Calculated properties

corundum (aluminium oxide), Si–Ge complex (Si_Al–Ge_Al), charge -1, spin 1/2, about C3 symmetry, nucleus: Al with 6 O at 1.87 to 2.07 Å, 2.87 Å from the atom with the most spin / PBEsol on HSE06 geometries (remark: this charge is never the stable one; the isotropic part lacks core polarization) / isotropic ²⁷Al hyperfine coupling a 64.5 MHz / axial ²⁷Al hyperfine coupling b (A∥ = a + 2b) 5.62 MHz
bare Si0.5Ge0.5(100), with buckled dimers (p(2×2)), Cl atom (in Cl5Si2; bonded to Si; Cl-Si 2.10 Å) of reacted Si2Cl6 (split into Cl5Si2 (on Ge) and Cl (on Si)), coverage 0.82 per nm² / r2SCAN on r2SCAN+rVV10 geometries (remark: one random arrangement of the alloy; other products may be lower) / Bader charge of Cl (ground state) -0.72 e / Bader charge of Cl (with the core hole, counting its charge) -0.05 e / adsorbate's gain of Bader electrons with the core hole (which overstates the charge transfer) 0.22
the product complex of the gas-phase protolysis Ni(EtCp)2 + CH3OH → Ni(CH3O)(EtCp) + EtCpH, triplet; EtCpH: 1-ethylcyclopentadiene / PBE0-D3(BJ)//ωB97X-D3(BJ) (remark: not checked against measurements) / enthalpy at 298 K relative to the separated reactants 51.2 kJ/mol
(2×1)-reconstructed Si(100) surface with each dimer atom capped by a single H, band of the umbrella of CH3 bonded to C (2 modes per cell) at the reacting site after the step Si-H* + Hf(MeCp)2Me(OMe) → Si-Hf(MeCp)2(OMe)* + CH4, A_cell = 1.2 nm² / PBEsol (remark: the product may have lower forms) / harmonic wavenumber (intensity-weighted mean) 1339 cm-1
cubic boron nitride, C–C complex (C_N–C_B), trigonal C_3v center, charge q = 0 / r²SCAN / bond length C-C (at the defect) 1.495 Å / net spin moment 0 μB
aqueous TaO(OH)₂-OTaO(OH)₂ + H₂PO₄⁻ reaction (Ta–O cleavage, Ta₂O₅ cluster model), 1 M etchant, 3 extra explicit solvent waters, competing path to the lowest found, bond from metal to incoming group forms first / PBE0-D3(BJ)/SMD//B3LYP-D4 (remark: this method missed its lab check; rough, as a constrained structure stands in for a saddle; the metal has fewer neighbors than in many solids, so may react far more easily than its film; the metal may hold too few waters; ωB97M-V's barriers on metals are below measured ones; forms with a further bridge, which can be much lower, were left out) / Gibbs energy barrier at 25 °C (largest rise from the reactants or any minimum reached first) 49.6 kJ/mol
heavily doped ZnTe (F-43m) with 3.12% substitution of Zn by Al ([Al] = 5.6×10²⁰ cm⁻³), periodically arranged neutral impurities, cell dimensions from r2SCAN+rVV10 for the undoped crystal, no spin-orbit interaction / LAK on r2SCAN geometries (remark: not checked against measurements; the sampled k-points may miss some valleys) / Fermi level above the conduction band edge (undoped host with as many electrons in jellium) 0.482 eV
HfZrO4 [Pc], Sc on Hf's site next to Y on Zr's site, polar orthorhombic phase, Hf and Zr in alternate (001) planes, charge 0, atom: Sc with 7 O at 2.08 to 2.26 Å, part of the defect / PBEsol ΔSCF on r2SCAN geometries (remark: such values missed their lab check, which had only other elements) / core-level Sc 2p binding-energy shift (relative to Sc on Hf's site at charge -1) 0.05 eV
one H atom on free-standing graphene with a divacancy / r2SCAN+rVV10 (remark: barely checked against measurements; bonds of the sheet break open) / energy relative to ½ H2 (at its deepest site) -0.38 eV / energy relative to an adatom on the pristine sheet (at its deepest site) -1.86 eV
a-In–Ga–Zn–O with cation ratio In:Ga:Zn = 1:3:2, O atom (bonded to 1 In, 1 Ga and 1 Zn; 1.61 Å from the defect) at interstitial H (charge -1; as a hydroxyl; nearest metals Ga at 2.5 Å, Zn at 2.5 Å, Zn at 2.6 Å, Ga at 2.7 Å and In at 2.9 Å) / HSE06 on r2SCAN geometries (remark: such values missed their lab check; a learned potential made the glass; metals trap two of the electrons, and in HSE06 such forms are almost never as stable as charge +1; includes a lasting rearrangement of the glass) / quadrupole coupling C_Q of ¹⁷O 3.97 MHz
Si dangling bond (backed by two Si and one O) with added NH2 near the interface of SiO2 on Si0.75Ge0.25(001) strained to Si, distance from interface 2 into the Si₀.₇₅Ge₀.₂₅: 0.8 Å / HSE06 (remark: one site in one model; the site was built around H, so may be tight; a lower structure may be missing; its depth differs with its charge; not checked against measurements) / passivation reaction energy (negative if exothermic) exchanging atoms with N2 molecules and H2 molecules (Fermi level at mid-gap of Si0.75Ge0.25) -1.55 eV / passivation reaction energy (negative if exothermic) from NH3, releasing 1/2 H2 (Fermi level at mid-gap of Si0.75Ge0.25) -0.44 eV
uncovered (110) face of molybdenum, C atom (bonded to 3 H and N; one of 4 alike) of intact adsorbed SiH2(NMe2)2, areal coverage of 0.89 per square nanometer / RPBE ΔSCF on r2SCAN+rVV10 geometries (remark: its lab check passed, but had no case like this) / core-level C 1s binding energy (from the Fermi level, calibrated to one measured line) 285.81 eV
fluorinated m-HfO₂(1̄11) at a coverage of 18.3 F atoms nm⁻², C atom (bonded to H, C and 2 Co) of intact adsorbed dicobalt hexacarbonyl tert-butylacetylene, areal coverage of 0.76 per square nanometer / HSE06 ΔSCF on r2SCAN+rVV10 geometries (remark: not checked against measurements; the surface is metastable, as it has a lower form; a bond of the surface opens; less sure, as electrons probably drifted into a level that the hole pulls down) / core-level C 1s binding-energy shift (relative to C bonded to H, C and 2 Co in gaseous CCTBA) 0.12 eV
shorted metal-ferroelectric-metal structure of Pca2_1 ZrO₂(001) with Ti-terminated TiN(111) as top and bottom electrodes, 8 cation planes thick, rock-salt TiN strained to fit the film, abrupt single-domain model, polarization counted from cubic fluorite, with 1 O added for each outermost cation at its top interface, polarized away from the top interface, at the interface that the polarization points away from / r2SCAN+rVV10 (remark: not checked against measurements) / distance from the film's outermost cations to the electrode's first plane 2.90 Å / buckling of the electrode's first plane 0.21 Å / Bader charge of the nearer half of the electrode 11.44 e/nm² / mean Bader charge of the film's outermost O -1.31 e / greatest height of the film's O beyond its outermost cations 1.84 Å
siloxane-bridged (0001) face of α-quartz SiO₂, starting bare, with an added HF loading of 0.7 per nm², recoil ejection of SiF from the surface, individual trajectory after a 23.94 eV surface-normal kick toward the vacuum on SiF as a whole, linked to the slab by 3 Si–O bonds, its Si located 1.52 Å below the uppermost atom, 1.44 nm² cell at 0 K / r2SCAN molecular dynamics / kinetic energy of the SiF along the normal (at 5.48 fs) 20.70 eV / kinetic energy of the SiF along the normal (at 11.2 fs) 14.73 eV / kinetic energy of the SiF along the normal (at 18.69 fs) 9.44 eV / kinetic energy of the SiF along the normal (at 27.58 fs) 7.05 eV / kinetic energy of the SiF along the normal (at 36.5 fs) 5.99 eV / kinetic energy of the SiF along the normal (at 48.49 fs) 4.87 eV
gaseous SnCl4(OMe2), name: tetrachloro(dimethyl ether)tin / binary-encounter-Bethe (BEB) theory on G0W0 levels//ωB97X-D3(BJ) (remark: not checked against measurements) / electron-impact ionization rate coefficient (Maxwellian electrons, kT = 2 eV) 4e-16 m³/s / electron-impact ionization rate coefficient (Maxwellian electrons, kT = 3 eV) 4.1e-15 m³/s / electron-impact ionization rate coefficient (Maxwellian electrons, kT = 5 eV) 3e-14 m³/s / electron-impact ionization rate coefficient (Maxwellian electrons, kT = 10 eV) 1.7e-13 m³/s
uncovered (101̄0) surface of hexagonal wurtzite-type ZnO, ordered monolayer of the alcohol C4H10O (R-OH → RO* + H*, R = butyl, H* on a surface anion), 2-molecule cell, 3.98 molecules/nm² / rev-vdW-DF2 (remark: this kind of calculation missed its lab check; such tilts were far too large; protons moved, so the layer isn't quite the equation's product) / mean tilt of the tails from the surface normal 58 degrees
ordered AlSb₀.₁₂₅As₀.₈₇₅ [F4̄3m], Te replacing As, site 24g of an ordered alloy, 4 Al neighbours, ⟨d⟩ = 2.47 Å / r²SCAN / Bader charge of the Te atom (defect charge +1) -1.48 e
wurtzite gallium mononitride [P6₃mc], Li–Fe complex (Li_Ga–Fe_Ga), lowest-energy structure taken separately for each charge / HSE06 (remark: its two charges lie on unlike sites or axes; not checked against measurements) / transition level above the valence band top at a hydrostatic volume change of -1.5% (-1/-2) 1.375 eV / transition level above the valence band top at a hydrostatic volume change of +1.5% (-1/-2) 1.352 eV / transition level above the valence band top at -2% biaxial strain in the (001) plane (-1/-2) 1.347 eV / transition level above the valence band top at +2% biaxial strain in the (001) plane (-1/-2) 1.257 eV / transition level above the valence band top at -1% strain under uniaxial stress along [100] in the most favourable orientation (-1/-2) 1.325 eV / transition level above the valence band top at +1% strain under uniaxial stress along [100] in the most favourable orientation (-1/-2) 1.335 eV
cubic yttrium(III) oxide, H–Si complex (Hᵢ–Si_Y), charge +2, C1 symmetry, local vibrational mode: the 2nd highest of 7, a bend or wag of H across its bond to O / r²SCAN / isotope shift of the harmonic wavenumber (¹⁸O in place of ¹⁶O at an O 0.99 Å from the defect's H) -2.7 cm-1
displacement of 2 H₂O from [In(C₅H₇O₂)(H₂O)₄]²⁺(aq) by C₅H₇O₂⁻(aq) to form [In(C₅H₇O₂)₂(H₂O)₂]⁺(aq), ligand, in any protonation state: acetylacetonate / r2SCAN-D4/SMD//B3LYP-D4 with 12 explicit outer waters (remark: the same calculation in ωB97M-V/SMD missed its lab check; the method's mean absolute error on like measurements is 2.9 log units) / log10 of the binding constant at 25 °C 6.6
Pt(CH₃O)(CH₃)(CO)₂ + CH₃OH → Pt(CH₃O)₂(CO)₂ + CH₄ protolysis transition state in the gas phase, reaction path with 2S+1 = 1 / ωB97X-D3(BJ) / magnitude of the imaginary frequency 1522 cm-1 / total Hirshfeld charge on the first reactant's atoms 0.18 e
amorphous In-Ga-Zn oxide (In:Ga:Zn = 3:1:1), In atom (with a share of the trapped electrons; neighbours O at 2.12, 2.13, 2.27 and 2.38 Å; nearest metal Ga at 2.76 Å; 1.62 Å from the defect) at an O vacancy (charge 0; the missing O was bonded to 2 In and 1 Ga; nearest metals In at 1.6 Å, Ga at 1.7 Å, In at 2.2 Å, In at 3.1 Å and Zn at 3.5 Å) / LAK ΔSCF on r2SCAN geometries (remark: not checked against measurements; a learned potential made the glass) / core-level In 3d binding-energy shift (relative to its element's mean in the defect-free film) -0.18 eV
polar orthorhombic (Pca21) Hf0.5Zr0.5O2 with uncompensated vacancies on 1.56% of the O sites, clamped to the polar phase's (111) plane at 0% biaxial strain, in its own lowest orientation, one quasi-random Hf16Zr16O63 cell / r2SCAN+rVV10 / mean Bader charge of Hf 2.73 e / mean Bader charge of Zr 2.62 e / mean Bader charge of O -1.36 e